DFT results

| crystal | symmetry | system | method | result |
|---|---|---|---|---|
| Sc10CoNi | P-1, no. 2 | - | SevenNet-0 (machine-learned potential) | heat of formation -0.19 eV atom⁻¹ |
| Ta5As2P3 | P-6m2, no. 187 | Al_As defect, site fraction 1/6 | r²SCAN | D(E) averaged from about 0.4 eV below to about 0.4 eV above E_F 0.299 states/eV per atom |
| 4H-zinc sulphide | P63mc, no. 186 | Ru_Zn defect (site 2 of 2), site fraction 1/16 | r²SCAN | net μ_spin per cell 2 μB; max. atomic spin moment m_s 1.320 μB |
| Y2CI2 | R-3m, no. 166 | two-dimensional crystal, number of layers: 2 | rVV10 | valence band maximum below the vacuum level 5.22 eV |